Computed values

[r²SCAN+rVV10] initially bare α-Al2O3(0001), after adsorbing 0.7 HBr per nm², 1.37 nm² cell (remark: from a provisional projection): bond-averaged Br-Al ICOHP for added Br atoms with Al coordination number 1 = -7.01 eV, mean ICOBI per Br–Al bond, added Br with 1 Al neighbours = 0.91